- Ca3Zn8In3 (space group C2/m), Ga substituting for In (8-fold site), 1 in 6: r2SCAN unit-cell edge length a 13.85 Å, b-axis lattice constant 9.751 Å, lattice parameter c 4.361 Å, average nearest-neighbor distance at the 8-coordinate dopant site 2.847 Å, volume change per atom -1.465 %
- La4Y2O9 (space group P1), F substituting for O (site 8 of 9), 1 in 18: HSE06 unit-cell edge length a 3.752 Å, b-axis lattice constant 6.181 Å, lattice parameter c 10.31 Å, average nearest-neighbor distance at the 4-coordinate dopant site 2.496 Å, volume change per atom 1.888 %